At the rev-vdW-DF2 level, one Pd atom on free-standing monolayer 1H-TaS2 with O in place of one S of the upper face (at the transition state for passing through) shows an atom height above the monolayer mid-plane of 0.43 Å, a Q$_{B}$(Pd) of -0.19 e, a Hirshfeld atomic spin moment, Pd of 0.00 μB, a N↑ − N↓ of 0 μB, a shortest Pd-S distance of 2.33 Å and a shortest Pd-Ta distance of 2.60 Å.
According to r²SCAN+rVV10, Zr adatom on free-standing O-doped 1H-MoS$_{2}$ monolayer (one upper-face S replaced by O) (at the highest point of the minimum-energy path through the sheet) has an atom height above the monolayer mid-plane of -0.82 Å, a Q$_{B}$(Zr) of 1.82 e, a Hirshfeld atomic spin moment, Zr of 0.00 μB, a N↑ − N↓ of 0 μB, a shortest Zr-O distance of 2.03 Å and a shortest Zr-S distance of 2.36 Å.
According to rev-vdW-DF2, In adatom on a free-standing 1H-TaS$_{2}$ monolayer containing a single top-layer S vacancy (adsorption site on approach from below) (remark: the same calculation in r2SCAN+rVV10 missed its lab check) has an atom height above the monolayer mid-plane of -3.65 Å.
At the rev-vdW-DF2 level, Mn adatom on free-standing O-doped 1H-TaS$_{2}$ monolayer (one upper-face S replaced by O) (adsorption site on approach from below) (remark: the same calculation in r2SCAN+rVV10 missed its lab check) shows an atom height above the monolayer mid-plane of -2.20 Å.